formula, theory, remark, segregation energy relative to the equivalent site 4.3 Å below the surface (negative if this site is favored) [eV]
substitutional Ni at the Co site 0.9 Å below the Co/Si-terminated CoSi(100) surface, RPBE on rescaled rev-vdW-DF2 geometries, the same calculation in rev-vdW-DF2 missed its lab check on pure metals, -0.06